Computed values

## GaZnLiRh (Pm, no. 6), superlattice, 1/1 stacking
PBEsol results
density of states within about 0.4 eV of the Fermi level: 0.299 states/eV per atom

## CoW₄ (I4/m, no. 87)
PBEsol results
formation energy: 0.20 eV per atom

## TmNaS₂ (R-3m, no. 166)
HSE06 results
largest spin moment on one atom: 1.961 μB

## Cd₃Tl₃Zr (R-3m, no. 166), superlattice, 1/1 stacking
HSE06 results
calculated band gap: 0.00 eV

## TiTaSi₂ (Pmc2₁, no. 26), superlattice, 2/2 stacking
r²SCAN results
density of states within about 0.4 eV of the Fermi level: 0.477 states/eV per atom

## PtTiSi₂ (Cmcm, no. 63)
HSE06 results
formation energy: -0.73 eV per atom

## InPd₂CoSb (P-6m2, no. 187)
PBEsol results
volume: 17.0 Å³ per atom

## Lu4Sb2BiAs (R-3m), 1 + 1 superlattice
HSE06 results
calculated band gap: 0.00 eV